formula	space group	case	functional	remark	static permittivity	lab value
cubic sodium molybdate	-	(111) plane strained biaxially by +0.75%	GGA-PBE	-	6.8	unstrained Na2MoO4 (Fd-3m): static permittivity = 4.1 (ceramic, microwave, 13.394 GHz)
wurtzite ZnS	P63mc	-3.6% biaxial strain in the (11-20) plane	GGA-PBE	-	8.9	unstrained ZnS (sphalerite, F-43m): static permittivity = 8.3 (mineral)
CaI2	Pnnm	-	GGA-PBEsol	-	7.8	-
Si2P2O	Cmc21, no. 36	-	GGA-PBE	-	9.8	-
strontium calcium oxide (Sr2CaO3)	P-3m1, no. 164	+2.4% (0001) biaxial strain, out-of-plane dimension fixed	GGA-PBE	-	24.9	-
hexagonal CsMgCl3	P63/mmc	-1.2% biaxial strain in the (0001) plane	GGA-PBE	-	8.7	-
CTiO4	I41/amd, no. 141	-	GGA-PBE	-	19.1	-
c-boron phosphide	-	(110) plane strained biaxially by -1.2%	GGA-PBEsol	-	9.5	unstrained BP (zincblende, F-43m): static permittivity = 11 (300 K)
CuPt-ordered GaAlAs2	R3m	-	GGA-PBE	doubtful	14.5	-
CdMgSTe	R3m	-	GGA-PBE	doubtful	9.7	-
Ba2ScTaO6	P4/mmm	on the lattice of Ba2AlTaO6	GGA-PBE	doubtful	67.7	-
barium aluminum tantalate	Fm-3m, no. 225	-	GGA-PBEsol	-	22.8	-